DFT results

## Mo2WO9 (P-3m1, No. 164)
DFT (PBEsol) results
remark: doubtful: the cell and its end members may not have kept one structure
energy of mixing from WO3 and MoO3 in the Pm-3m structure: 1.706 meV/atom